## HfTiCN (R3m)
Meep, on r2SCAN results
polarization extinction ratio (PER) of the wire grid at 365 nm: 24.1 dB
TM transmittance of the wire-grid polarizer at 365 nm: 67 %

## ThRu2B2 (Fddd)
Meep, on r2SCAN results
polarization extinction ratio (PER) of the wire grid at 365 nm: 38.6 dB
TM transmittance of the wire-grid polarizer at 365 nm: 64 %

## NbNiP (Pnma)
Meep, on r2SCAN+rVV10 results
polarization extinction ratio (PER) of the wire grid at 365 nm: 34.6 dB
TM transmittance of the wire-grid polarizer at 365 nm: 64 %

## Sr2V3O8 (C2/m)
Meep, on r2SCAN+U with the gap of HSE06 results
polarization extinction ratio (PER) of the wire grid at 365 nm: 3.4 dB
TM transmittance of the wire-grid polarizer at 365 nm: 86 %

## HfTiAl (P-3m1)
Meep, on r2SCAN results
polarization extinction ratio (PER) of the wire grid at 365 nm: 32.7 dB
TM transmittance of the wire-grid polarizer at 365 nm: 66 %

## BaAuBi (P-6m2)
Meep, on r2SCAN+rVV10 results
polarization extinction ratio (PER) of the wire grid at 365 nm: 28.2 dB
TM transmittance of the wire-grid polarizer at 365 nm: 65 %

## Ca2Au6Si (Fm-3m)
Meep, on r2SCAN results
polarization extinction ratio (PER) of the wire grid at 365 nm: 13.1 dB
TM transmittance of the wire-grid polarizer at 365 nm: 57 %

## rock-salt nickelous oxide
Meep, on r2SCAN+U with the gap of HSE06 results
polarization extinction ratio (PER) of the wire grid at 365 nm: 0.1 dB
TM transmittance of the wire-grid polarizer at 365 nm: 96 %

## Fe7Al3 (C2/m)
Meep, on r2SCAN+rVV10 results
polarization extinction ratio (PER) of the wire grid at 365 nm: 24.9 dB
TM transmittance of the wire-grid polarizer at 365 nm: 66 %

## Tl2MnCl4 (P2_1/m)
Meep, on r2SCAN+rVV10 with the gap of HSE06 results
polarization extinction ratio (PER) of the wire grid at 365 nm: 0.0 dB
TM transmittance of the wire-grid polarizer at 365 nm: 96 %

## NiWO4 (P2/c)
Meep, on r2SCAN+U with the gap of HSE06 results
polarization extinction ratio (PER) of the wire grid at 365 nm: 0.4 dB
TM transmittance of the wire-grid polarizer at 365 nm: 96 %

## Zr5CuIn3 (P-62m)
Meep, on r2SCAN results
polarization extinction ratio (PER) of the wire grid at 365 nm: 26.6 dB
TM transmittance of the wire-grid polarizer at 365 nm: 65 %

## barium chromate(V) (Ba3Cr2O8) (R-3m)
Meep, on r2SCAN with the gap of HSE06 results
polarization extinction ratio (PER) of the wire grid at 365 nm: 0.1 dB
TM transmittance of the wire-grid polarizer at 365 nm: 96 %

## RuIrO4 (Cmmm)
Meep, on r2SCAN results
polarization extinction ratio (PER) of the wire grid at 365 nm: 14.2 dB
TM transmittance of the wire-grid polarizer at 365 nm: 73 %

## Sc2HfN3 (P-3m1)
Meep, on r2SCAN results
polarization extinction ratio (PER) of the wire grid at 365 nm: 8.5 dB
TM transmittance of the wire-grid polarizer at 365 nm: 80 %

## Sc3Sb2Se (Immm)
Meep, on r2SCAN results
polarization extinction ratio (PER) of the wire grid at 365 nm: 26.1 dB
TM transmittance of the wire-grid polarizer at 365 nm: 65 %

## Sc2PbTe (R-3m)
Meep, on r2SCAN+rVV10 results
polarization extinction ratio (PER) of the wire grid at 365 nm: 26.0 dB
TM transmittance of the wire-grid polarizer at 365 nm: 65 %

## MgAg3In3 (R3m)
Meep, on r2SCAN results
polarization extinction ratio (PER) of the wire grid at 365 nm: 24.0 dB
TM transmittance of the wire-grid polarizer at 365 nm: 75 %

## Tb2PtAl6Si4 (R-3m)
Meep, on r2SCAN results
polarization extinction ratio (PER) of the wire grid at 365 nm: 32.8 dB
TM transmittance of the wire-grid polarizer at 365 nm: 65 %

## FePd7 (I4/mmm)
Meep, on r2SCAN results
polarization extinction ratio (PER) of the wire grid at 365 nm: 24.8 dB
TM transmittance of the wire-grid polarizer at 365 nm: 69 %

## perovskite SrVO3
Meep, on r2SCAN+U results
polarization extinction ratio (PER) of the wire grid at 365 nm: 8.2 dB
TM transmittance of the wire-grid polarizer at 365 nm: 74 %

## Mn5Fe5Si6 (Amm2)
Meep, on r2SCAN results
polarization extinction ratio (PER) of the wire grid at 365 nm: 24.9 dB
TM transmittance of the wire-grid polarizer at 365 nm: 65 %

## GaTa4Te6Se2 (Imm2)
Meep, on r2SCAN+rVV10 with the gap of HSE06 results
polarization extinction ratio (PER) of the wire grid at 365 nm: 23.1 dB
TM transmittance of the wire-grid polarizer at 365 nm: 68 %

## zirconium pentatelluride (ZrTe5) (Cmcm)
Meep, on r2SCAN results
polarization extinction ratio (PER) of the wire grid at 365 nm: 24.8 dB
TM transmittance of the wire-grid polarizer at 365 nm: 66 %

## ScPtGe (Pnma)
Meep, on r2SCAN results
polarization extinction ratio (PER) of the wire grid at 365 nm: 29.9 dB
TM transmittance of the wire-grid polarizer at 365 nm: 65 %

## CaPb2RuO6 (P2_1/c), gap: HSE06, wavelength: 365, period: 100, width: 30, height: 150
Meep, on r2SCAN results
polarization extinction ratio (PER) of the wire grid at 365 nm: 8.8 dB
TM transmittance of the wire-grid polarizer at 365 nm: 73 %

## Mg8Ga (I4/mmm)
Meep, on r2SCAN results
polarization extinction ratio (PER) of the wire grid at 365 nm: 22.3 dB
TM transmittance of the wire-grid polarizer at 365 nm: 85 %

## La5AlTe4 (I4/m)
Meep, on r2SCAN results
polarization extinction ratio (PER) of the wire grid at 365 nm: 14.5 dB
TM transmittance of the wire-grid polarizer at 365 nm: 73 %

## Mg2Ag6In (P4_2/mnm), gap: HSE06, wavelength: 365, period: 100, width: 30, height: 150
Meep, on PBEsol results
polarization extinction ratio (PER) of the wire grid at 365 nm: 18.3 dB
TM transmittance of the wire-grid polarizer at 365 nm: 66 %

## YNiO3 (Pnma)
Meep, on r2SCAN results
polarization extinction ratio (PER) of the wire grid at 365 nm: 9.3 dB
TM transmittance of the wire-grid polarizer at 365 nm: 66 %

## Cu3ZnV4O14 (P1)
Meep, on r2SCAN+U with the gap of HSE06 results
polarization extinction ratio (PER) of the wire grid at 365 nm: 0.2 dB
TM transmittance of the wire-grid polarizer at 365 nm: 96 %

## NiSn(BO3)2 (R-3)
Meep, on r2SCAN+U with the gap of HSE06 results
polarization extinction ratio (PER) of the wire grid at 365 nm: 0.0 dB
TM transmittance of the wire-grid polarizer at 365 nm: 96 %